First-principles data

the reaction Rh(CH2CHCHCH2)(Cp)* → Rh(Cp)* + CH2CHCHCH2* on Rh(211)
functional: harmonic transition-state theory on optB88-vdW//rev-vdW-DF2
remark: the same calculation in rev-vdW-DF2 missed its lab check on barriers; an adsorbate's ring lies on the surface, and has nearly left its metal; DFT didn't follow the whole path
log10(k$_{rev}$/s⁻¹) at 300 °C, per site at unit coverages: 1.0

the reaction Ir(cod)(Cp)* + O* → Ir(cyclo[CCH2CH2CHCHCH2CH2CH])(Cp)* + OH* on Ir(111), cod: 1,5-cyclooctadiene
functional: harmonic transition-state theory on rev-vdW-DF2
remark: this method missed its lab check on barriers; an adsorbate's ring lies on the surface, and has nearly left its metal; a lower path, on which other bonds change too, may exist
log10(k$_{rev}$/s⁻¹) at 300 °C, per site at unit coverages: -12.0

reaction of adsorbed H$_2$O with adsorbed I to form adsorbed HI and adsorbed OH on the Al-terminated (100) facet of NiAl
functional: harmonic transition-state theory on r2SCAN+rVV10//rev-vdW-DF2
remark: the same calculation in rev-vdW-DF2 missed its lab check on barriers; no saddle was found on the path
log10(k$_{rev}$/s⁻¹) at 300 °C, per site at unit coverages: 13.0

surface reaction SiH$_2$F_ads → SiHF_ads + H_ads on NiSi(010) terminated by both Ni and Si atoms (axis convention b < a < c)
functional: harmonic transition-state theory on rev-vdW-DF2
remark: this method missed its lab check on barriers; the saddle has no imaginary mode on a rigid slab; the barrier may be too low, as DFT didn't follow the whole path
log10(k$_{rev}$/s⁻¹) at 300 °C, per site at unit coverages: 6.7